- CaO5TeZn [C2/c]: PBEsol hole conductivity effective mass (directional harmonic mean) 1.912 m₀
- C3Si2Ti [P3m1]: r2SCAN+rVV10 (remark: doubtful) average electron effective mass 0.79 m₀
- Sc3AuO6 [P-1]: MACE-MPA-0 (machine-learned potential) compression modulus 136 GPa
- Ga5P2As2Sb [C2], Si substituting for Ga (next to 2 As and 2 P), 1 in 15: LDA (remark: doubtful: it includes the strain energy of another functional's geometry) substitutional energy 1.35 eV
- Lu2TiO5 [Cmcm], (001) surface, 5.1 Å film: HSE06 calculated lowest direct bandgap 4.357 eV
- AuInPd2Sc4 [R-3m], Co_Pd, sublattice concentration 1/8: PBEsol substitutional energy 1.26 eV
- NbS3SeW, neutral Se_S (site 2 of 3) in a sheet, 36-atom simulation cell: PBEsol density of states N(E) averaged over approximately EF ± 0.4 eV 0.466 states/eV per atom
- Br4HgLi2 [I-42m], neutral Hg_Li, 35-atom supercell, elemental reference states: r2SCAN+D4 formation enthalpy 3.68 eV
- Cu2RuY8 (100) surface [C2/m], 8.1 Å thick: PBEsol WF 3.10 eV
- AlInTe3 (100) surface [P21/c], 12.4 Å thick: r2SCAN+D4 electron affinity χ 4.44 eV
- Cr4GaNiS8 [I-4m2]: r2SCAN largest local spin magnetic moment μ_spin 2.873 Bohr magnetons
- Al3CoLa3Sn2 [P31m]: mBEEF (remark: doubtful: the average over energy may be far from the value at the Fermi level itself, and can even change the other way) density of states N(E) averaged over approximately EF ± 0.4 eV 0.491 states/eV per atom
- O6Pb2SnZr [R3]: r2SCAN atomic volume 14.1 A^3/atom
- Ca2MgNi4Sb3 [P-4m2], neutral V_Sb (5-fold site), 30-atom supercell, elemental reference states: MACE-MPA-0 (machine-learned potential) formation enthalpy 2.57 eV
- B2Ir2Y (010) surface [Fddd], 4.6 Å thick: LDA WF 4.45 eV
- Cd3Mg2Se2Te3 (010) surface [Imm2], 4.5 Å thick: PBEsol γ_surf 0.29 J m⁻²
- Cd5S5TeZn [P3m1], neutral V_Cd (site 5 of 5), 36-atom supercell, elemental reference states: PBEsol formation enthalpy 1.34 eV
- ZrHf3TaCo [Imm2]: GAM calculated band-gap energy 0.00 eV
- Ge5C [P-3m1], neutral C vacancy, 36-atom cell, Ge-rich: HSE06 (remark: doubtful: it includes the strain energy of another functional's geometry) formation enthalpy 0.87 eV
- AlGa2Se3 [P-1]: r2SCAN+D3(BJ) (remark: doubtful) average electron effective mass 0.45 m₀
- BaVNiP2 [I-4m2]: MACE-MPA-0 (machine-learned potential) compression modulus 76 GPa
- BrGaS [Pmn21], two-dimensional structure, thickness 1 layer: HISS+SOC ionisation energy 7.95 eV
- Mg3SnSTeSe2 [Cm]: HSE06 atomic volume 23.0 A^3/atom
- In2Mg3Ni2 (10-11) surface [R-3m], 11.5 Å thick: BEEF-vdW density of states N(E) averaged over approximately EF ± 0.2 eV 0.478 states/eV per atom